DFT results

O vacancy with added F near the interface of Al2O3 on Al0.25Ga0.75N(0001), 0.8 Å into the amorphous Al2O3 from interface 1, the Ga face, (0001), of Al0.25Ga0.75N against Al2O3 by HSE06 (remark: one site in one model; a nearby site is lower; a lower state of another sort isn't counted; a lower structure may be missing; not checked against measurements) -> binding energy (positive if bound) relative to interstitial F 5.2 Å into the amorphous Al2O3 (Fermi level at the VBM of Al0.25Ga0.75N) 2.24 eV, binding energy (positive if bound) relative to interstitial F 5.2 Å into the amorphous Al2O3 (Fermi level at mid-gap of Al0.25Ga0.75N) 2.24 eV